According to HSE, manganese at the cadmium position (Mn<sub>Cd</sub>) (site 3 of 3) in Cd<sub>3</sub>Mg<sub>2</sub>S<sub>4</sub>Se (space group R3m) (8.33% Mn) has a calculated largest E<sub>g</sub> near the Fermi energy of 2.153 eV, a calculated E<sub>gap</sub> (HOMO-LUMO) of 2.153 eV, a total magnetic moment per cell of 5 Bohr magnetons and a maximum local spin moment of 4.497 Bohr magnetons.
At the GLLB-SC level, Zn<sub>6</sub>Mg<sub>2</sub>S<sub>5</sub>Se<sub>3</sub> (space group P3m1) shows a calculated largest E<sub>g</sub> near the Fermi energy of 2.747 eV and a calculated E<sub>gap</sub> (HOMO-LUMO) of 2.747 eV.